DFT results

Formula  System  Theory  Remark  Result
β-Si3N4(0001) termination carrying 6.0 NH2 + 6.0 NH per nm²  N atom (in NH; bonded to H, and to N and Si of the surface) of reacted NH (turned into H3N2 (with NH2 from the slab, on Si)), areal coverage of 0.67 per square nanometer  PBEsol ΔSCF on r2SCAN+rVV10 geometries  its lab check passed, but had no case like this; other products may be lower  core-level N 1s binding energy (from the vacuum level of the adsorbate-free surface, calibrated to one measured line) 402.76 eV; core-level N 1s binding-energy shift (relative to the substrate's own line) 2.20 eV
α-cristobalite SiO2(101) surface with 4.9 single silanol groups per nm²  N atom (in C9H23HfN2O; bonded to 2 C and Hf; one of 2 alike) of the adsorbed product of the step O-Hf(NEtMe)3* + iPrOH → O-Hf(NEtMe)2(OiPr)* + HNEtMe (earlier: Hf(NEtMe)4 binds at O-H and loses NEtMe as HNEtMe), areal coverage of 0.61 per square nanometer  PBEsol ΔSCF on r2SCAN+rVV10 geometries  its lab check passed, but had no case like this; the product may have lower forms  core-level N 1s binding energy (from the vacuum level of the adsorbate-free surface, calibrated to one measured line) 402.81 eV
bare TiN (100) substrate  surface N atom (bonded to 5 Ti, and to Ga of the adsorbate; 0.1 Å above the adsorbate-free surface's top heavy atom) beside intact adsorbed GaEt3, areal coverage of 0.86 per square nanometer  r2SCAN ΔSCF on r2SCAN+rVV10 geometries  its lab check passed, but had no case like this  core-level N 1s binding energy (from the Fermi level, calibrated to one measured line) 397.18 eV; core-level N 1s binding-energy shift (relative to the substrate's own line) -0.04 eV; initial-state part of the N 1s shift (relative to the substrate's own line) 0.00 eV; final-state (screening) part of the N 1s shift (relative to the substrate's own line) -0.04 eV
Al2O3 (amorphous, 7.2 surface F per nm²)  N atom (bonded to 2 C and Si, and to Al of the surface) of intact adsorbed SiH(NMe2)3, areal coverage of 0.90 per square nanometer  PBEsol ΔSCF on r2SCAN+rVV10 geometries  its lab check passed, but had no case like this; one small patch, and a learned potential made the glass; the surface is metastable, as it has a lower form  core-level N 1s binding energy (from the vacuum level of the adsorbate-free surface, calibrated to one measured line) 406.05 eV
bare RuAl (110) substrate  N atom (bonded to H and 2 C, and to Al of the surface) of intact adsorbed pyrrole, areal coverage of 1.00 per square nanometer  PBEsol ΔSCF on r2SCAN+rVV10 geometries  its lab check passed, but had no case like this  core-level N 1s binding energy (from the Fermi level, calibrated to one measured line) 399.72 eV
1 ML H(fcc)/Ru(0001)  N atom (in NH3; bonded to 3 H, and to Ru of the surface) of reacted NH2 (turned into NH3 (with H from the slab, on Ru)), areal coverage of 0.99 per square nanometer  r2SCAN ΔSCF on r2SCAN+rVV10 geometries  other products may be lower  core-level N 1s binding energy (from the Fermi level, calibrated to one measured line) 399.97 eV
bare Ir(111)  N atom (bonded to H, and to 3 Ir of the surface) of intact adsorbed NH, coverage 0.98 per nm²  RPBE ΔSCF on r2SCAN+rVV10 geometries  -  core-level N 1s binding energy (from the Fermi level, calibrated to one measured line) 398.15 eV
AlN(10-10), with one NH2 on each top Al and one H on each top N  N atom (in C3H9AlNO; bonded to 2 H and Al; accepting an H bond from N, donating an H bond to N) of the adsorbed product of the step N-AlMe(OiPr)* + NH3 → N-Al(NH2)(OiPr)* + CH4 (earlier: AlMe2(OiPr) monomer binds at N-H and loses Me as CH4), coverage 1.08 per nm²  PBEsol ΔSCF on r2SCAN+rVV10 geometries  its lab check passed, but had no case like this; the product may have lower forms  core-level N 1s binding energy (from the vacuum level of the adsorbate-free surface, calibrated to one measured line) 401.84 eV; core-level N 1s binding-energy shift (relative to the substrate's own line) 0.90 eV
pristine monoclinic HfO2(-111)  N atom (in C4H12NSi; bonded to 2 C and Si, and to Hf of the surface) of reacted SiMe2(NMe2)2 (split into C4H12NSi (on Hf and O) and C2H6N (on Hf)), areal coverage of 0.76 per square nanometer  PBEsol ΔSCF on r2SCAN+rVV10 geometries  its lab check passed, but had no case like this; other products may be lower  core-level N 1s binding energy (from the vacuum level of the adsorbate-free surface, calibrated to one measured line) 404.74 eV